r2SCAN meta-GGA predicts that a Zn atom (neighbours O at 1.97, 1.99 and 2.02 Å; H at 1.63 Å; nearest metal Zn at 2.77 Å; 1.63 Å from the defect) at interstitial H (charge -1; as H on metal; nearest metals Zn at 1.6 Å, Zn at 1.7 Å, In at 2.3 Å, Ga at 3.3 Å and Zn at 3.5 Å) in amorphous InGaZnO4 with a low mass density of 5.53 g cm⁻³ (remark: not checked against measurements; a learned potential made the glass; usually not the lowest form at this charge; without the cell's charged background, about 0.2 eV higher per unit of positive charge; with the core hole its sign may differ) has an initial-state contribution to the Zn 1s binding energy shift from the average over Zn atoms in the defect-free film of 0.38 eV and a ΔE_B(Zn 1s, initial state) with respect to the same site in the defect-free cell of -0.72 eV.